According to B3LYP-D4/C-PCM, the second transition state in the aqueous cleavage of the Si-O bond of SiF3-OAs(OH)2 (a cluster model of arsenic-doped oxide) by F⁻ (3 further explicit waters, etchant at 1 mol/L, associative path; at this point: Si-O forms) has a Si(central)–O(leaving) bond length of 1.694 Å, an imaginary frequency magnitude of 89 cm⁻¹, a forming Si–O bond distance of 2.900 Å and a ∠(forming bond, bond to LG) of 76 deg.
According to B2GP-PLYP-D3(BJ)//ωB97X-D3(BJ), the ionizing collision of an electron with a free S(O)H2 molecule producing S(O)H + H⁺ + 2e (remark: not checked against measurements) has a thermochemical threshold at 0 K of 15.90 eV.
At the ωB97X-D3(BJ) level, gaseous AsH2(OMe)⁻ (doublet, anion of: methoxyarsine) (remark: the ion is at best metastable) shows a net Hirshfeld charge on the As atom of -0.29 e, a Hirshfeld net atomic charge of each hydrogen atom bonded only to the central arsenic atom of -0.07 e, a total Hirshfeld charge of the OCH₃ ligand of -0.58 e, a Hirshfeld spin on As of 0.71, a Hirshfeld spin on each terminal H bound directly to the central As of 0.03 and a Hirshfeld ρ_spin(OCH₃) of 0.23.
According to a mean-field microkinetic model on optB88-vdW//rev-vdW-DF2 (worse than guessing on published processes), Ru-on-Ru(0001) thermal ALD (Ru(η4-C4H6)(PhEt) → O3 → H2) (doses: 10 Pa for 2 s then 100 Pa for 10 s then 100 Pa for 10 s, with 5 s purges, PhEt: ethylbenzene) (remark: this model missed its lab check; the precursor already loosens a ligand as it lands; the model has no sink for the precursor's carbon, so any that stays limits growth; no growth of Ru, with solid RuO2 favoured; that may be false, as this functional puts deposition too far uphill) has a net Ru growth per cycle at 100 °C of 0.00 atoms/nm².
At the PBE0-D3(BJ)//ωB97X-D3(BJ) level, the gas-phase dissociation Si(CH2Ph)F3 → SiF3 + CH2Ph (remark: not checked against measurements) shows a bond dissociation energy at 0 K of 3.59 eV.
Experiment gives RuSi (phase not stated) a formation enthalpy of -67 kJ/mol (298 K). According to PBEsol on rescaled r2SCAN geometries, RuSi (Pm-3m) has a formation energy from the elements of -0.72 eV per atom.
At the a collision-limit estimate on ωB97M-V//PBE0-D3(BJ) level, the gas-phase reaction FeCl3 → FeCl2 + Cl (remark: not checked against measurements; unsure, as CCSD(T) disagrees) shows a log10 of an upper bound on the high-pressure rate constant in s⁻¹ at 200 °C of -7.4, a log10 of an upper bound on the high-pressure rate constant in s⁻¹ at 300 °C of -3.3 and a log10 of an upper bound on the high-pressure rate constant in s⁻¹ at 400 °C of -0.5.
According to transition-state theory on optB88-vdW//r2SCAN+rVV10, WCl5 adsorbed on a full inhibitor layer of bis(dimethylamino)dimethylsilane (bound by SiMe2(NMe2)2 → SiC4H12N* + C2H6N*; 1.1 per nm²) on TiN (100), bare (A = 1.78 nm², P = 10 Pa) (remark: not checked against measurements; with estimated vibrations) has a log10(θ) at adsorption-desorption equilibrium for the intact molecule, 400 °C, reactions ignored of 0.0.
At the rev-vdW-DF2//r2SCAN+rVV10 level, the etch step (*O)2Si(CH3)2 + HF(g) + HF(g) → (*O)SiF(CH3)2 + *OH + HF(g) (HF breaking the Si-O back bond, with a second HF as the proton's relay) on SiO2 (amorphous, Si-CH3 coverage 4.1 nm⁻²) (reacting Si: initial d(Si-O) = 1.64, 1.65 Å, d(Si-C) = 1.84, 1.85 Å, 1.65 Å bond broken, 1.45 nm² supercell) (remark: not checked against measurements; may include the release of crowding strain; one patch of a glass that a learned potential made; one site of one small amorphous model) shows a reaction energy from separated reactants to separated products of -0.69 eV and a reaction energy ΔEr (free reactants to adsorbed products, desorption excluded) of -0.83 eV.
According to HSE06 on r2SCAN geometries, an added Cd atom in organosilicate glass (SiCOH), methyl-to-silicon ratio 2:3 (average of the lowest-energy sites of the cells) (remark: not checked against measurements; the glass is a bond-switching model) has a (2+/+) defect level above the top of the valence band of 2.33 eV and a (+/0) defect level above the top of the valence band of 2.64 eV.
According to HSE06, an O vacancy with added N near the interface of amorphous SiO2 on amorphous InGaZnO4 (model 2) (1.8 Å into the amorphous SiO2 from interface 2) (remark: one site in one model) has a net spin magnetic moment in charge state -1 of 0.00 μ_B, a N–Si bond length, the shortest bond of the N atom, in charge state -1 of 1.671 Å and an intrinsic atomic orbital (IAO) partial charge of N in charge state -1 of -1.16 e.
According to ωB97X-D3(BJ), an intermediate in the gas-phase formation of Al(C2H5)(CH3)2 and ZnH(C2H5) from AlH(CH3)2 and Zn(C2H5)2 via ligand exchange (spin singlet, original and newly formed bonds coexisting) has an entropy relative to the separated reactants at 298 K and 1 bar of -183.5 J/(mol K), an additional inter-reactant Al–Zn bond distance of 2.52 Å, a MBO of the extra Al–Zn bond between the two reactants of 0.20 and a Hirshfeld fragment charge (first reactant) of -0.13 e.
At the r2SCAN+rVV10 level, a 3-atom In cluster on Cu(100) (lowest flat-lying form) shows a shortest In-In internuclear distance in the cluster of 3.49 Å, a shortest bond length to surface Cu of 2.68 Å, a Bader charge transfer from the cluster to the support (positive when the cluster loses electrons) of 0.80 e, a cluster net spin magnetic moment from Hirshfeld analysis of 0.0 μ_B and a cluster–support adhesion energy, E_adh (gas-phase cluster fixed in the adsorbed geometry as reference, positive for binding) of 7.04 eV.
According to HSE06 on r2SCAN+rVV10 geometries, the polar Pca2₁ phase of HfO2 with 12.5 cat.% Lu and 12.5 cat.% Ta (σ = 0, Hf24Lu4Ta4O64 SQS (one configuration), homogeneous P reversal through Pbcm, O anions traversing the metal planes) has a theoretical band gap (at the transition state) of 5.10 eV.
According to HSE06 ΔSCF on r2SCAN geometries, the complex formed by a N-for-O substitution and a Ga interstitial in beta-Ga2O3 (C2/m) (charge +2, on the Ga site with 4 O at 1.84 to 1.87 Å and the O site with 3 Ga at 1.84 to 1.94 Å, atom: N with 4 Ga at 1.81 to 1.98 Å, part of the defect) (remark: such values missed their lab check) has a N 1s core-level shift with respect to N_O in the -1 charge state of 2.12 eV.
According to r2SCAN, Ni on Hf's site in monoclinic HfO2 (P21/c) (net spin 1 μB at charge +1 and 2 μB at charge 0) (remark: the same atoms are lower as another defect; the spin is unsure; this method missed its lab check) has a (+/0) defect level above the top of the valence band of 0.50 eV and a (+/0) defect level below the bottom of the conduction band of 4.09 eV.
According to RPBE on rescaled r2SCAN geometries, (110) cleavage with H occupying interstitial sites on the fracture plane in Mo (Im-3m) (3.56 H atoms/nm² (1 per 4 primitive surface cells), charge-neutral supercell, cleaved between atomic layers 2.23 Å apart) (remark: not checked against measurements) has a change in unrelaxed cleavage energy per H atom with respect to the pristine crystal of -1.06 eV, a peak cohesive stress in unrelaxed cleavage, approximated by the stress at r2SCAN's peak-stress opening of 32.3 GPa and a relative shift of the maximum traction from the pure-crystal value, estimated at the opening of maximum traction in r2SCAN of -8.4 %.
According to LC-ωPBE-D3(BJ)/SMD//B3LYP-D4 with no outer waters, the aqueous conversion of [Ca(NO3)(H2O)6]⁺ (distorted dodecahedral, singlet, ligand bound by 2 O) to [Ca(NO3)(H2O)5]⁺ (pentagonal bipyramidal, singlet, ligand bound by 2 O) (balanced by liquid water; ligand, in any protonation state: nitrate) (remark: not checked against measurements) has a standard Gibbs energy change (ΔG°, 25 °C) of -8.2 kJ/mol.
According to r2SCAN+rVV10, the etch step *WOCl + *Cl → WOCl2(g) (the W is an adatom, and takes Cl from the terrace) on W(110) with 3.5 Cl/nm² on the terrace (periodic surface cell, 1.13 nm² in area) has a change in zero-point energy from initial state to transition state of -0.02 eV.
At the HSE06 (partly with r2SCAN force constants) + T-matrix and Boltzmann transport level, Zn on Si's site in beta-Si3N4 (P63/m) (charge -2, no free-carrier scattering, 1e20 defects/cm³, averaged over directions) (remark: the same calculation in r2SCAN missed its lab check on dopants that give free carriers; the defect's scattering is probably a little low; may not be converged in the phonon mesh; this method makes the pure crystal's conductivity far too high) shows a lattice thermal conductivity (LTC) at T = 200 K of 111 W/mK, a lattice thermal conductivity (LTC) at T = 400 K of 61.6 W/mK and a lattice thermal conductivity (LTC) at T = 600 K of 44.9 W/mK.
According to LDA, w-AlN with 6.25% Si and 2.08% compensating vacancies on the cation sublattice ((0001) epitaxial film, +3% biaxial strain, alloy modeled by one Al44Si3N48 SQS) (remark: not checked against measurements) has a longitudinal bulk acoustic wave velocity along the c axis, open circuit of 10.08 km s⁻¹.
According to HSE06 on r2SCAN geometries, an O atom (neighbours Ga at 1.82 Å (which has 4 O), Zn at 1.90 Å (4 O), Zn at 1.92 Å (3 O); 2.51 Å from the defect) at an O vacancy holding two H (charge +1; as two H on metals; the missing O was bonded to 3 In and 1 Zn; nearest metals Zn at 1.7 Å, In at 2.3 Å, In at 2.3 Å, In at 2.5 Å and Zn at 3.0 Å) in InGaZnO4 in the amorphous state (remark: a learned potential made the glass; the structure isn't a minimum in HSE06; this form is never the stable one in HSE06) has an atomic s spin population ρs in the PAW sphere of 0.004 electrons and a p spin population ρp inside the atom's PAW sphere of 0.047 electrons.
At the r2SCAN+rVV10//rev-vdW-DF2 level, γ-brass Rh2Zn11 (remark: not checked against measurements) shows a free energy of formation at 200 °C from harmonic phonons of -0.261 eV per atom, a free energy of formation at 300 °C from harmonic phonons of -0.258 eV per atom and a free energy of formation at 400 °C from harmonic phonons of -0.256 eV per atom.
At the PBE0-D3(BJ) level, the gas-phase reaction Al(MeCp)(CH3)2 → Al(MeCp) + C2H6 (remark: not checked against measurements) shows a 298 K enthalpy of reaction of 53.3 kJ/mol and a ΔS at 298 K and 1 bar of 122 J/(mol K).
According to r2SCAN on r2SCAN+rVV10 geometries, the reaction Si-N + H2S → Si-SH + H-N of one molecule with one Si-N bond in amorphous Si44N62H26 (a model of SiN:H at 20 at.% H concentration) (one representative 1.77 Å bond, attacked Si coordinated by 1 H and 3 N, leaving N by 3 Si at 106° and 126° to that bond) (remark: not checked against measurements; the glass is a bond-switching model) has an insertion energy of the intact molecule from the gas phase to a site beside the bond in the empty glass of 1.75 eV.
According to HSE06, a Hf-for-Al substitution in alpha-Al2O3 (spin magnetic moments of 0 and 1 μB in charge states +1 and 0, respectively) (remark: such barriers missed their lab check, and real ones can be far lower) has an electron capture barrier from Marcus theory (initial charge state +1) of 0.01 eV.
According to LDA on r2SCAN+rVV10 geometries, Sc_Al + Sc_Al defect pair at the 180° domain wall parallel to (10-10) in hexagonal wurtzite AlN (zigzag IDB*, q = 0, defect sites (0.333, 0.667, 0) and (-0.667, -0.333, 0) in the nonpolar parent cell, 1 defect per 93 Å²) (remark: not checked against measurements) has a domain-wall binding energy of the defect (positive = bound) of 0.079 eV and an unsigned energy difference of the defect between the two domains of 0.000 eV.
At the ωB97M-V//ωB97X-D3(BJ) level, the gas-phase ion-pair formation e⁻ + TaF4(OiPr) → TaF3(OiPr)⁺ + F⁻ + e⁻ (remark: not checked against measurements) shows a thermochemical threshold at 0 K of 9.15 eV.
At the HSE06 level, F at an interstitial site in polar orthorhombic ZrO2 (μi = μi(pure element) for every species) (remark: a lower state may be missing; not checked against measurements) shows a defect formation energy at mid-gap of -1.35 eV, a most stable charge state with the Fermi level at midgap of -1 e and an E_f(q = -1, EF = E_VBM) of 1.42 eV.
At the HSE06 on r2SCAN geometries (VASP) level, C substituting for Si at an intrinsic stacking fault (ISF) on (111) in Si (Fd-3m) (q = 0) (remark: not checked against measurements) shows an E_seg at the site nearest the fault plane, negative for binding of 0.043 eV and a ΔE_seg (most favorable site near the fault, negative = segregation favored) of 0.000 eV.
At the r2SCAN with HSE06 band edges level, a Li-for-Si substitution in 3C-SiC (optimal growth conditions for doping, Li at -0.17 eV and Si at -0.58 eV on a chemical-potential scale where the pure elements are 0) (remark: an unsure finite-size correction; not checked against measurements) shows an E_f(q = -3, EF = E_VBM) of 10.73 eV.
At the B2GP-PLYP-D3(BJ)//ωB97X-D3(BJ) level, the gas-phase ion-pair formation e⁻ + Fe(acac) → Fe⁺ + acac⁻ + e⁻ (acac: acetylacetonato) (remark: not checked against measurements; a ground state's spin is unsure) shows a thermochemical threshold at 0 K of 8.45 eV.